At the r2SCAN+rVV10 level, the (010) surface of MgInBr3 (Pnma) (7.8 Å film) (remark: doubtful: it includes the strain energy of another functional's geometry) shows a γ_surf of 0.28 J m-2.

At the HSE06 level, neutral antisite phosphorus on the bismuth sublattice in Ti2PBi (P63/mmc) (supercell of 32 atoms) shows a near-Fermi-level density of states (DOS, window half-width ≈ 0.4 eV) of 0.396 states/eV per atom.

At the r2SCAN level, a neutral nickel vacancy (site 2 of 7) in PtNi14Cu (Amm2) (supercell of 48 atoms) (remark: doubtful) shows a net spin magnetisation per cell of 30.24 μ_B.

According to r2SCAN+rVV10, calcium substituting for magnesium (next to 3 Ni and 5 Rh) in Mg4Rh3Ni (R-3m) (1/16 substitution) has a near-Fermi-level density of states (DOS, window half-width ≈ 0.4 eV) of 0.510 states/eV per atom.

According to r2SCAN, the (100) surface plane of NaPSe3 (P-1) (5.9 Å thick layer) has an electron affinity of 4.03 eV.

At the r2SCAN level, carbon substituting for oxygen (next to 2 Ga and 1 Ir) in IrGaO4 (I41md) (3.12% C doping) (remark: doubtful: the result may have an error that comes from the set-up or the analysis) shows an average nearest-neighbor distance at the 3-coordinate dopant site of 2.075 Å.

At the Stillinger-Weber (force field) level, Cd3Zn3Te2S2Se2 (Cm) shows a polycrystalline shear wave velocity of 2.397 km s⁻¹ and a Debye temperature from elastic constants of 268.7 K.

According to PBEsol, Pd7Ag2 (P-31m) has a wavenumber of the lowest-lying optical phonon at the Brillouin zone centre (negative if imaginary) of 83.77 cm⁻¹.

According to HSE06, the (110) surface of Ta3Mo (Fm-3m) (6.9 Å film) has a calculated VBM–CBM gap of 0.00 eV.

According to PBEsol, Fr3Ag3Sb2 (R-3m) (remark: doubtful) has an ε∞ (isotropic average) of 8.103 and a direction-averaged n(0) of 2.847.

According to PBEsol, a nanosheet of In2SSeTe (remark: doubtful) has a vacuum work function of 4.82 eV.

According to mBEEF, the (101) surface of Fe5Si (P4/mmm) (10.6 Å film) (remark: doubtful: it includes the strain energy of another functional's geometry) has a γ_surf of 2.18 J m-2.

According to SG4, a neutral sulfur vacancy (site 1 of 6) in ordered HgS0.75Se0.25 (P3m1) (48-atom cell, μi = μi(pure element)) (remark: doubtful: it includes the strain energy of another functional's geometry) has a ΔEf of 1.18 eV.

According to r2SCAN+rVV10, a neutral selenium vacancy (site 2 of 8) in NbWMo2Se8 (Cm) (supercell of 24 atoms) (remark: doubtful: the cells may differ in a second way, such as a distortion that only some of them made, so their differences needn't come from the stated change) has a largest displacement of a host atom of 0.061 Å.

According to r2SCAN+SOC, Zr6N6Te2S (P-31m) has a formation enthalpy of -1.72 eV atom⁻¹.

At the HSE06 level, Ta6Cr5Mn (Immm) (remark: doubtful: it includes the strain energy of another functional's geometry) shows a formation enthalpy of 0.44 eV atom⁻¹.